First-principles data

NiAs-type CrSb, (11-20) surface plane, film 6.0 angstroms in thickness; LDA; density of states within about 0.4 eV of the Fermi level 0.697 states/eV per atom; spin polarisation near the Fermi level 23.64 %; largest spin moment on one atom 3.822 μB
ordered Hf0.6Zr0.4STe (space group P3m1, No. 156), point defect Sc_{Zr} (site 1 of 2), doped with 25% scandium; GGA-PBE; density of states within about 0.4 eV of the Fermi level 0.231 states/eV per atom
ordered Hf0.5Ti0.5N (space group P4/mmm, No. 123), point defect P_{N} (next to 2 Hf and 4 Ti), doped with 25% phosphorus; r²SCAN; density of states within about 0.4 eV of the Fermi level 0.473 states/eV per atom
Ti2NbCN2 (space group P3m1, No. 156); r²SCAN; density of states within about 0.4 eV of the Fermi level 0.387 states/eV per atom
δ-AuSn (space group P63/mmc, No. 194); revPBE (remark: doubtful); density of states within about 0.4 eV of the Fermi level 0.354 states/eV per atom
Ta3Ti2C5 (space group C2/m, No. 12); LDA; density of states within about 0.4 eV of the Fermi level 0.301 states/eV per atom
PdCd3 (space group Pm-3m, No. 221), point defect Cd_{i}^{0}, cell size N_atoms = 32; GGA-PBE; density of states within about 0.4 eV of the Fermi level 0.287 states/eV per atom
MnCoB4 (space group Pmm2, No. 25), point defect Al_{Co}, site fraction 1/4; GGA-PBE; density of states within about 0.4 eV of the Fermi level 0.357 states/eV per atom
Pd2As (space group P31m, No. 157), point defect V_{As}^{0} (site 2 of 2), cell size N_atoms = 27; GGA-PBEsol; density of states within about 0.4 eV of the Fermi level 0.411 states/eV per atom
B20 NiSi (space group P213), neutral Si-on-Ni antisite, 32-atom cell; GGA-PBE; density of states within about 0.4 eV of the Fermi level 0.401 states/eV per atom
AgAlTe2 (space group R-3m, No. 166), point defect Bi_{Te}, site fraction 1/14; GGA-PBE; density of states within about 0.4 eV of the Fermi level 0.372 states/eV per atom
NbW2SnS8 (space group P-6m2, No. 187), point defect Te_{S} (site 2 of 4), site fraction 1/24; LDA; density of states within about 0.4 eV of the Fermi level 0.257 states/eV per atom